First-principles data

interstitial C near the interface of SiO2 on 4H-SiC(11-20), 2.5 Å into the amorphous SiO2 from interface 2, bonded to 2 O + 1 Si at charge +2, bonded to 2 O + 1 Si at charge -2 | HSE06 (remark: one site in one model; shallow levels aren't counted; includes a wider rearrangement of the stack; its rebonding leaves an atom further out short of a bond; the defect moves or rebonds away from this site) | q(EF = E_VBM), 4H-SiC: 1 e | stable charge state at the CBM of 4H-SiC: -2 e